Calculated properties

At the WC level, Bi substituting for Mo in MoVS2Se2 [P3m1] (1 in 4) shows a density of states N(E) averaged over approximately E_F ± 0.4 eV of 0.555 states/eV per atom, a spin polarization near E_F of -13.17 %, a M_tot per cell of 2.352 Bohr magnetons and a largest local magnetic moment (spin contribution) of 0.571 Bohr magnetons. At the PBEsol level, Fe2CoMn2 [I4mm] shows a density of states N(E) averaged over approximately E_F ± 0.4 eV of 1.136 states/eV per atom, a spin polarization near E_F of 39.75 % and a largest local magnetic moment (spin contribution) of 2.420 Bohr magnetons. According to r2SCAN+D3(BJ), Hf2S2SeTe [P3m1] (remark: doubtful: the average over energy may be far from the value at the Fermi level itself, and can even change the other way) has a density of states N(E) averaged over approximately E_F ± 0.4 eV of 0.197 states/eV per atom. According to PBE, Li-site Zn in tetragonal lithium nickel dioxide [I4₁/amd] (1/8 substitution) has a density of states N(E) averaged over approximately E_F ± 0.4 eV of 0.377 states/eV per atom. According to optB86b-vdW, neutral Li at an interstitial site in trigonal WNbS₂Se₂ [P3m1] (24-atom simulation cell) (remark: doubtful) has a density of states N(E) averaged over approximately E_F ± 0.4 eV of 0.302 states/eV per atom. At the revPBE level, rock-salt HfC [Fm-3m] shows a density of states N(E) averaged over approximately E_F ± 0.4 eV of 0.145 states/eV per atom. According to vdW-DF-cx, Ta-site Sc (site 3 of 3) in trigonal ZrTa₅C₆ [P-3m1] (20% Sc substitution) has a density of states N(E) averaged over approximately E_F ± 0.4 eV of 0.268 states/eV per atom. At the PBE+rVV10L level, orthorhombic Ag₂Co₂AlGaO₆ [Pmm2] (remark: not the ground state) shows a density of states N(E) averaged over approximately E_F ± 0.4 eV of 0.361 states/eV per atom, a spin polarization near E_F of -89.26 % and a largest local magnetic moment (spin contribution) of 2.545 Bohr magnetons. According to r2SCAN, a neutral N vacancy in MgHg2N2 [P-3m1] (35-atom cell) has a density of states N(E) averaged over approximately E_F ± 0.4 eV of 0.336 states/eV per atom. According to PBEsol, tetragonal LaAc [P4/mmm] has a density of states N(E) averaged over approximately E_F ± 0.4 eV of 1.645 states/eV per atom. According to vdW-DF, monoclinic W₂Re₂S₄Te₃Se [Pm] has a density of states N(E) averaged over approximately E_F ± 0.4 eV of 0.442 states/eV per atom and a largest local magnetic moment (spin contribution) of 0.010 Bohr magnetons. According to optB88-vdW, Ti5Ge3 [P63/mcm] has a density of states N(E) averaged over approximately E_F ± 0.4 eV of 0.765 states/eV per atom. At the r2SCAN level, a neutral Al vacancy (next to 2 Ag, 2 Al, 3 Cu and 3 Ir) in Ir2AgCu2Al5 [Cm] (30-atom cell) shows a density of states N(E) averaged over approximately E_F ± 0.4 eV of 0.364 states/eV per atom. At the LDA level, Si-site In (next to 6 Cu and 3 Sc) in hexagonal ScCuSi [P-62m] (1/9 substitution) shows a density of states N(E) averaged over approximately E_F ± 0.4 eV of 0.309 states/eV per atom. At the LDA level, TlPb [R-3m] shows a density of states N(E) averaged over approximately E_F ± 0.4 eV of 0.447 states/eV per atom. At the r2SCAN level, a neutral Pb antisite on the Sn site in rhombohedral PbSnSe₂Te [R3m] (35-atom simulation cell) shows a density of states N(E) averaged over approximately E_F ± 0.4 eV of 0.420 states/eV per atom. At the r2SCAN level, monoclinic CoNi₂B₃ [C2/m] shows a density of states N(E) averaged over approximately E_F ± 0.4 eV of 0.352 states/eV per atom. At the PBE level, a neutral Ge antisite on the Sn site (site 3 of 4) in trigonal Ge₂Sn [P3m1] (36-atom simulation cell) shows a density of states N(E) averaged over approximately E_F ± 0.4 eV of 0.133 states/eV per atom. At the vdW-DF-C09 level, B31 nickel monosilicide shows a density of states N(E) averaged over approximately E_F ± 0.4 eV of 0.284 states/eV per atom. According to LDA (VWN), monoclinic TaWMo₂ [P2/m] has a density of states N(E) averaged over approximately E_F ± 0.4 eV of 0.465 states/eV per atom. According to PBEsol, Ba2NbTiO6 [P4/mmm] has a density of states N(E) averaged over approximately E_F ± 0.4 eV of 0.214 states/eV per atom. According to r2SCAN, monoclinic NbTa₃O₈ [P2/m] has a density of states N(E) averaged over approximately E_F ± 0.4 eV of 0.389 states/eV per atom. According to PBE, Ta-site Hf in hexagonal TaCuS₂ [P6₃mc] (1/8 substitution) has a density of states N(E) averaged over approximately E_F ± 0.4 eV of 0.096 states/eV per atom. According to optB88-vdW, a neutral Nb antisite on the Ru site in Heusler NbRu₂Al (32-atom simulation cell) has a density of states N(E) averaged over approximately E_F ± 0.4 eV of 0.358 states/eV per atom.